Calculated properties

crystal  space group  functional  net spin moment [Bohr magnetons per atom]
barium magnesium silver silicide BaMg2Ag4Si2  P4/mmm  r²SCAN  0.00